{"formula": "K2CuNbS4", "sg": "Fddd, orthorhombic", "case": "(100) facet, 4.1-Å-thick slab", "xc": "r²SCAN", "surface energy γ [J/m²]": 1.09}